First-principles data

## PbRhZrLi (F-43m, #216)
PET-MAD-S 1.6 (machine-learned potential) results
remark: without LO-TO splitting
highest optical phonon frequency at Γ: 342 cm-1